DFT results

We ran r2SCAN, Reuss's bound at 300 K on Nb5Ge3B (P63/mcm, No. 193) and found that its Reuss bulk modulus at 300 K by r2SCAN is 191.2 GPa.
When NiAs-type BaO (P63/mmc) is calculated with r2SCAN, Reuss's bound at 300 K, the Reuss bulk modulus at 300 K by r2SCAN is 69.9 GPa. When BaO (rock salt, Fm-3m) is measured, the bulk modulus is 75.4 GPa (298 K, adiabatic, Hill average of single-crystal constants, ultrasonic pulse).
We ran r2SCAN+rVV10, Reuss's bound at 300 K on scheelite-type CaSeO4 and found that its Reuss bulk modulus at 300 K by r2SCAN is 85.6 GPa.
When Cu3AsSe3S (Cm, No. 8) is calculated with r2SCAN, Reuss's bound at 300 K, the Reuss bulk modulus at 300 K by r2SCAN is 66.7 GPa.
When η-carbide Mo3Mn3C is calculated with r2SCAN, Reuss's bound at 300 K, the Reuss bulk modulus at 300 K by r2SCAN is 171.5 GPa.
We ran r2SCAN, Reuss's bound at 300 K on YTi4N6 (yttrium titanium nitride) (Cmcm, No. 63) and found that its Reuss bulk modulus at 300 K by r2SCAN is 225.3 GPa.
When YB12 (yttrium boride) (Fm-3m, No. 225) is calculated with r2SCAN, Reuss's bound at 300 K, the Reuss bulk modulus at 300 K by r2SCAN is 214.6 GPa.
When Co2FeGa (Fm-3m) is calculated with r2SCAN, Reuss's bound at 300 K, the Reuss bulk modulus at 300 K by r2SCAN is 187.3 GPa.
We ran r2SCAN, Reuss's bound at 300 K on Nb4Ni4Si7 (I4/mmm) and found that its Reuss bulk modulus at 300 K by r2SCAN is 202.4 GPa.
When Ti5Si4 (titanium silicide) (P41212, No. 92) is calculated with r2SCAN, Reuss's bound at 300 K, the Reuss bulk modulus at 300 K by r2SCAN is 144.8 GPa.
We ran r2SCAN, Reuss's bound at 300 K on CaRh6Si3As (P-6m2, No. 187) and found that its Reuss bulk modulus at 300 K by r2SCAN is 191.9 GPa.
When Ba4Si23 (barium silicide) (Pm-3n, No. 223) is calculated with r2SCAN, Reuss's bound at 300 K, the Reuss bulk modulus at 300 K by r2SCAN is 75.9 GPa. As measured, it has a bulk modulus of 93 GPa (type-I clathrate, Murnaghan fit of P-V data).